- monoclinic Pd3Se4 [C2/m], (001)-oriented surface: r2SCAN+rVV10 surface energy 0.61 J/m2
- hexagonal PtPb, (10-10)-oriented surface: r2SCAN surface energy 0.73 J/m2
- trigonal BiGeAsO6 [P312], (2-1-12)-oriented surface: r2SCAN surface energy 0.92 J/m2
- Na2InAlGe4 [Cc], (111) surface: r2SCAN+rVV10 (remark: perhaps lowered by a distortion) surface energy 0.78 J/m2
- orthorhombic ZnIn2GeN4 [Pmn21], (110)-oriented surface: r2SCAN+rVV10 surface energy 1.63 J/m2
- tetragonal GeSiS4 [P-4m2], (001)-oriented surface: r2SCAN+rVV10 surface energy 0.15 J/m2
- rhombohedral caesium lead fluoride, (10-14)-oriented surface: r2SCAN+rVV10 surface energy 0.27 J/m2
- alarsite (aluminum orthoarsenate), (10-12)-oriented surface: r2SCAN surface energy 0.86 J/m2
- tetragonal Cd2AsI [I-42d], (100)-oriented surface: r2SCAN+rVV10 surface energy 0.42 J/m2
- Ca3Sc4O8 [Cmcm], (027) surface: r2SCAN surface energy 1.16 J/m2
- monoclinic K2Cu3Se3 [C2/m], (001)-oriented surface: r2SCAN+rVV10 surface energy 0.38 J/m2
- monoclinic Ba3IrO6 [C2/m], (110)-oriented surface: r2SCAN (remark: perhaps lowered by a distortion) surface energy 0.80 J/m2
- SbTeI [C2/m], (40-1) surface: r2SCAN+D4 surface energy 0.19 J/m2
- LiNbO3-type ZnSnO3 [R3c], (01-12) surface: r2SCAN (remark: may be polar) surface energy 1.59 J/m2
- trigonal KNaZn2As2 [P-3m1], (01-11)-oriented surface: r2SCAN+rVV10 surface energy 0.65 J/m2
- tetragonal CdIn [I41/a], (231)-oriented surface: r2SCAN surface energy 0.41 J/m2
- hexagonal SnGe [P63mc], (10-10)-oriented surface: r2SCAN surface energy 0.70 J/m2
- hexagonal Mg2SbN [P63/mmc], (10-10)-oriented surface: r2SCAN surface energy 0.91 J/m2
- orthorhombic Mn2Fe2PS3 [Amm2], (013)-oriented surface: r2SCAN surface energy 0.67 J/m2
- VMn2Co3Ge3 [Amm2], (111) surface: r2SCAN surface energy 1.67 J/m2
- hexagonal Y3CuSnS7 [P63], (10-12)-oriented surface: r2SCAN (remark: may be polar) surface energy 0.72 J/m2
- monoclinic CdAlGe3Si3AsS [Cm], (010)-oriented surface: r2SCAN surface energy 1.07 J/m2
- tetragonal ThRuAsO [P4/nmm], (112)-oriented surface: r2SCAN surface energy 1.29 J/m2
- orthorhombic HgZn2Te3 [Imm2], (310)-oriented surface: r2SCAN surface energy 0.32 J/m2
- tetragonal Mg2HfIr2Cu [P4/mmm], (001)-oriented surface: r2SCAN surface energy 1.27 J/m2
- orthorhombic Na2Li2Ca8BiSb3O4 [Pmmm], (102)-oriented surface: r2SCAN+rVV10 (remark: may be polar) surface energy 1.30 J/m2
- orthorhombic gallium oxide chloride [Pca21], (010)-oriented surface: r2SCAN+rVV10 surface energy 0.09 J/m2
- tetragonal BiScSe [P4/nmm], (001)-oriented surface: r2SCAN+rVV10 surface energy 0.49 J/m2
- cubic Ti7Fe17Si8 [Fm-3m], (111)-oriented surface: r2SCAN surface energy 2.70 J/m2
- orthorhombic TlAu3S2 [Ima2], (011)-oriented surface: r2SCAN surface energy 0.45 J/m2
- LuHf3NiIr3Bi4 [R3m], (10-11) surface, no spin: r2SCAN+rVV10 surface energy 1.73 J/m2
- rhombohedral BaSr3In6Ga2Ge15 [R3], (10-14)-oriented surface: r2SCAN (remark: perhaps lowered by a distortion) surface energy 0.70 J/m2